K2NiF4-type Rb2ZnF4 in I4/mmm was studied in r2SCAN, where its bulk elastic modulus equals 46 GPa.